When hydrogen interstitial (H_i) in amorphous In-W oxide with In:W = 5:1 (simulation cell of 165 atoms, sample ID 6, Fermi level at the conduction band bottom, energies vs. ½H$_{2}$) is calculated with HISS (remark: a learned potential made the glass; the activation energy is too high, to judge by measurements on In-Ga-Zn oxides), the lowest formation energy plus long-range migration barrier (charge +1) is 0.95 eV.
When interstitial hydrogen in amorphous indium gallium zinc oxide (In:Ga:Zn = 2:2:1) (simulation cell of 168 atoms, sample ID 7, Fermi level at the conduction band bottom, energies vs. ½H$_{2}$) is calculated with r2SCAN (remark: a learned potential made the glass; the activation energy is too high, to judge by measurements), the lowest formation energy plus long-range migration barrier (charge +1) is -0.08 eV.